Calculated properties

| Compound | Symmetry | Functional | Optical birefringence | Optical refractive index | measured |
|---|---|---|---|---|---|
| SiO2 | I-42d | r2SCAN, of the electrons alone, at long wavelengths | 0.032 | 1.486 | SiO2 (quartz (amethyst), P3121): size of the birefringence = 0.009 (single crystal); SiO2 (quartz, P3121): refractive index = 1.55 (rounded) |
| monoclinic Ge1 Pb3 S4 | No. 6 | r2SCAN, of the electrons alone, at long wavelengths | 0.336 | 3.266 | - |
| rhombohedral C3 Li1 N15 Na8 | No. 160 | r2SCAN, of the electrons alone, at long wavelengths | 0.029 | 1.580 | - |
| monoclinic Ba1 C1 N2 O2 Si1 | No. 8 | PBE0, of the electrons alone, at long wavelengths | 0.249 | 1.602 | - |